{"compound": "Ag3 O8 P2 Sc1", "space_group": "C2/m", "method": "r2SCAN+rVV10", "electron band mass [mₑ]": 0.60}
{"compound": "Pr2Ni3Ge5", "space_group": "Ibam", "method": "DFT-PBEsol", "mean atomic volume [Å^3/atom]": 16.9}
{"compound": "O1 Sn1 U1", "space_group": "P4/nmm", "method": "HSE06+D3", "mean atomic volume [Å^3/atom]": 20.1}
{"compound": "Ni3 Ru3 Ta2", "space_group": "Pmmm", "system": "(112) surface plane", "method": "DFT (r2SCAN)", "remark": "on (112), S next to Ru and Ta, H to Ta", "activation barrier Ea for H₂S(ads) dissociation calculated with the r2SCAN functional [eV]": 0.64, "TS energy for H₂S bond scission calculated with the r2SCAN meta-GGA [eV]": -0.767}
{"compound": "Y2Ga3Al3(BO3)8", "space_group": "P1", "system": "(10-2) surface", "method": "DFT (r2SCAN)", "surface energy σ [J m⁻²]": 1.18}
{"compound": "Co3 Ni4", "space_group": "I4/mmm", "method": "DFT (r2SCAN)", "net magnetization [μB per atom]": 1.19}
{"compound": "monoclinic Sr₂CaWO₆", "method": "DFT (r2SCAN)", "theoretical density [g/cm³]": 5.93, "energy above the convex hull of competing phases [meV/atom]": -38, "cohesive energy Ec [eV/atom]": 6.13}
{"compound": "Gd1 Zn1", "space_group": "Pm3̄m", "system": "(111) surface plane", "method": "DFT (r2SCAN)", "surface energy σ [J m⁻²]": 1.19}